Q: What does HSE06+D3(BJ) give for Ta3WS6Se2 [Imm2]?
A: The DOS within ~0.4 eV of EF is 0.392 states/eV per atom.

Task: estimate the r2SCAN result for ordered Nb2Te2.5S0.5 [Cm] (remark: doubtful: it includes the strain energy of another functional's geometry).
Answer: mixing enthalpy with respect to C2/m Nb2Te3 and C2/m Nb2S3 22.4 meV per atom

Task: estimate the PBEsol result for the (11-20) surface of NiTe [R3m] (20.7 Å film).
Answer: surface energy 0.66 J/m^2

Q: What does r2SCAN+SOC give for a neutral native Nb interstitial in Nb10Si7 [P-31m] (34-atom cell) (remark: doubtful: the average over energy may be far from the value at the Fermi level itself, and can even change the other way)?
A: The DOS within ~0.4 eV of EF is 0.477 states/eV per atom.

Q: What does HSE12s give for PbMn2I6 [C2/m]?
A: The maximum spin magnetic moment on a single atom is 4.767 μ_B.

Task: estimate the r2SCAN result for a neutral Au antisite on the La site in La2Pt2Au [P4/mbm] (30-atom cell).
Answer: avg. 1NN radial relaxation around the defect (+ outward, − inward) -0.145 angstrom and max. displacement of host atoms 0.206 angstrom

Task: estimate the SG4 result for Y2Ag2Ga3 [C2/m].
Answer: DOS within ~0.4 eV of EF 0.468 states/eV per atom

Q: What does LDA give for TaMn4Rh [F-43m] (remark: doubtful: the average over energy may be far from the value at the Fermi level itself, and can even change the other way)?
A: The DOS within ~0.4 eV of EF is 1.370 states/eV per atom.

Task: estimate the r2SCAN result for Nb4Al2CN [P-3m1].
Answer: DOS within ~0.4 eV of EF 0.340 states/eV per atom

Task: estimate the r2SCAN result for a SrRh2SiGe(110) slab [P4/nmm] (6.3 Å film).
Answer: WF 3.62 eV

Q: What does MS0 give for the (110) surface of Rb2TeSe2 [Cmc21] (12.7 Å film)?
A: The E_vac − E_CBM is 2.58 eV.

Q: What does PBEsol give for a Ga dopant on an Al site (next to 11 Mo and 1 Nb) in NbMo11Al4 [Amm2] (1 in 8)?
A: The energy of substitution is 0.14 eV.

Task: estimate the PET-MAD-S 1.6 (machine-learned potential) result for PdPtCu2O4 [P2/m].
Answer: mixing enthalpy with respect to R-3m PtCuO2 and R-3m PdCuO2 -18.00 meV per atom

Q: What does PET-OMat-S (machine-learned potential) give for Ir10NiPd [I4/mmm]?
A: The formation energy is 0.04 eV atom⁻¹.

Task: estimate the PET-OMat-S (machine-learned potential) result for ScPdCuNi3 [R3m].
Answer: VRH shear modulus G 71.04 GPa, Hill-averaged Young's modulus 184.7 GPa, highest Gamma-point phonon wavenumber of the calculated cell 359.5 cm^-1, mixing enthalpy with respect to F-43m ScPdNi4 and F-43m ScPdCu4 1.091 meV per atom, ν (Hill average) 0.300 and aggregate compressional wave velocity VP 5.490 km/s

Task: estimate the HSE06 result for Ta4Mn [I4/m] (remark: doubtful: it includes the strain energy of another functional's geometry).
Answer: formation energy 0.20 eV atom⁻¹

Q: What does r2SCAN give for an YZr2Ga(110) slab [Cmcm] (8.3 Å film)?
A: The nearest-neighbor distance averaged over all atoms is 2.840 angstrom, the height difference between the highest and lowest nuclei in the film is 7.658 angstrom and the minimum distance between any two atoms is 2.696 angstrom.

Task: estimate the PET-MAD-S 1.6 (machine-learned potential) result for a neutral Mg antisite on the Zn site (next to 2 Se and 2 Te) in ordered Mg0.25Zn0.75Se0.75Te0.25 [Amm2] (32-atom cell, from the pure elements).
Answer: formation energy E_f -0.92 eV

Q: What does HSE06 give for Ti2GeN [R-3m] (remark: doubtful: it includes the strain energy of another functional's geometry)?
A: The formation energy is -1.18 eV atom⁻¹.

Q: What does r2SCAN give for a Na2Li2IrO4(001) slab [C2/m] (12.0 Å film)?
A: The net magnetic moment μ is 0.11 Bohr magnetons per atom.

Task: estimate the r2SCAN result for a Pb3SnSe2Te2(010) slab [Cm] (4.4 Å film).
Answer: E_vac − E_CBM 3.35 eV

Task: estimate the r2SCAN+SOC result for CaRu4Sn6 [I-42m].
Answer: DOS within ~0.4 eV of EF 0.635 states/eV per atom

Task: estimate the r2SCAN result for a LaAg3Al(100) slab [I4mm] (6.4 Å film).
Answer: WF 3.43 eV

Task: estimate the WC result for CaH4O2BrCl [Cm].
Answer: orientationally averaged effective hole mass (harmonic average) 1.783 m_e and mixing enthalpy with respect to C2/m CaH4O2Br2 and C2/m CaH4O2Cl2 1.877 meV per atom

Q: What does PET-OMat-S (machine-learned potential) give for CuIrRu8Ni6 [C2/m]?
A: The VRH shear modulus G is 117.7 GPa, the Hill-averaged Young's modulus is 303.8 GPa, the highest Gamma-point phonon wavenumber of the calculated cell is 246.4 cm^-1, the mixing enthalpy with respect to P2/m CuRu4Ni3 and P2/m IrRu4Ni3 is 3.564 meV per atom, the ν (Hill average) is 0.291 and the aggregate compressional wave velocity VP is 5.890 km/s.

Task: estimate the PBEsol result for Ba3Ag2Au2In2 [Cm].
Answer: DOS within ~0.4 eV of EF 0.650 states/eV per atom and mixing enthalpy with respect to C2/m Ba3Au4In2 and C2/m Ba3Ag4In2 -3.900 meV per atom

Q: What does HSE06 give for an orthorhombic LaYO3(100) slab [Pnma] (6.0 Å film)?
A: The E_vac − E_CBM is 1.81 eV.

Q: What does r2SCAN+SOC give for a neutral vacancy on the P sublattice (next to 2 B) in GaB3N2P2 [Cm] (32-atom cell, from the pure elements) (remark: doubtful: it includes the strain energy of another functional's geometry)?
A: The formation energy E_f is 1.49 eV.

Q: What does r2SCANh give for a Re dopant on a Mn site in pyrochlore Sc2Mn2O7 (1 in 8)?
A: The computed width of the largest electronic gap close to EF is 0.933 eV, the computed gap between the highest occupied and lowest unoccupied levels is 0.933 eV, the M_tot per cell is 24 μ_B and the maximum spin magnetic moment on a single atom is 2.802 μ_B.

Q: What does MACE-MPA-0 (machine-learned potential) give for FePt4Pd [P4/mmm]?
A: The volume per atom is 15.1 Å³ per atom.

Q: What does HSE03 give for Mg substituting for Ti in C54 TiSi2 [Fddd] (25% Mg) (remark: doubtful: the average over energy may be far from the value at the Fermi level itself, and can even change the other way)?
A: The DOS within ~0.4 eV of EF is 0.291 states/eV per atom.

Q: What does r2SCAN+D3(BJ) give for a TiMoSn(110) slab [I4/mmm] (4.4 Å film) (remark: doubtful: it includes the strain energy of another functional's geometry)?
A: The surface energy is 1.93 J/m^2.